Simulation summary

| Formula | Space group | Method | Remark | Magnetic moment [μB/atom] |
|---|---|---|---|---|
| rubidium hexafluorohafnate | No. 164 | r²SCAN+rVV10 | - | 0.00 |
| Hf-Hg compound HfHg | No. 129 | DFT (r2SCAN) | - | 0.00 |
| Pa2O3Cl4 | No. 12 | r²SCAN+rVV10 | - | 0.00 |
| RbPt2S3 | R-3m | r²SCAN+rVV10 | - | 0.00 |
| potassium sodium thallium bromide KNa2TlBr4 | No. 74 | r²SCAN+rVV10 | - | 0.00 |
| Os3As4Te2 | No. 14 | r²SCAN+rVV10 | - | 0.00 |
| aluminum metaborate | No. 15 | r²SCAN+rVV10 | - | 0.00 |
| cesium copper iron chloride Cs2CuFeCl6 | No. 139 | r²SCAN+rVV10 | - | 0.00 |
| praseodymium thorium sulfide Pr5Th3S6 | No. 166 | r²SCAN+rVV10 | 4f moments left out | 0.15 |
| cesium barium lutetium iodide CsBaLuI6 | No. 163 | DFT-PBE | - | 0.00 |
| magnesium aluminum selenide MgAl2Se4 | No. 156 | hybrid DFT (HSE06) | - | 0.00 |
| Hf-Ti-Ni compound HfTi2Ni9 | No. 166 | DFT-PBE | - | 0.00 |
| lithium manganese gallium antimonide Li4MnGaSb3 | No. 59 | r²SCAN+rVV10 | - | 0.00 |
| ThMnCo4 | Cmmm | DFT (r2SCAN) | - | 1.53 |
| Li-Sc-Re compound LiSc2Re3 | No. 194 | DFT (r2SCAN) | - | 0.00 |
| YInO3 | Pnma | DFT (r2SCAN) | - | 0.00 |
| molybdenum chromium carbide MoCr2C2 | No. 63 | DFT (r2SCAN) | - | 0.00 |
| scandium chromium oxide ScCrO4 | No. 141 | DFT (r2SCAN) | - | 0.17 |
| scandium manganese gallium germanide ScMn6Ga2Ge4 | No. 191 | DFT-PBE | - | 0.81 |
| barium vanadium sulfide BaV3S6 | No. 2 | DFT (r2SCAN) | - | 0.50 |
| Tl2CuCoCl6 | I4/m | r²SCAN+U | the magnetic order is undecided | 0.00 |
| FeRhF8 | C2/m | DFT (r2SCAN) | - | 0.00 |
| iron(III) bromide | No. 167 | r²SCAN+rVV10 | - | 0.00 |
| lithium barium strontium hydride Li2BaSrH6 | No. 123 | DFT (r2SCAN) | - | 0.00 |
| manganese iron phosphide Mn5FeP3 | No. 40 | DFT-PBE | - | 0.39 |
| elpasolite ScNaK2F6 | - | r²SCAN0 | - | 0.00 |
| SrMnTc2O6 | P42/nmc | r²SCAN+U | - | 0.00 |
| nickel tin telluride Ni5SnTe2 | No. 139 | DFT-PBE | - | 0.00 |
| sodium copper aluminum oxide NaCuAl2O4 | No. 164 | DFT (r2SCAN) | - | 0.00 |
| La3Ge5 | Fdd2 | r²SCAN+rVV10 | - | 0.00 |
| ytterbium arsenide Yb7As3 | No. 186 | DFT (r2SCAN) | - | 0.26 |
| magnesium nickel nitride MgNi3N | No. 221 | DFT (r2SCAN) | - | 0.00 |